At the r2SCAN with semicore states level, an O atom (bonded to 1 In and 2 Ga at 1.85 to 2.11 Å) in amorphous InGaZnO4 of low density (5.24 g/cm³) (defect-free, quenched sample 8) (remark: such values missed their lab check; a learned potential made the glass) shows a quadrupole coupling C_Q of ¹⁷O of 5.83 MHz.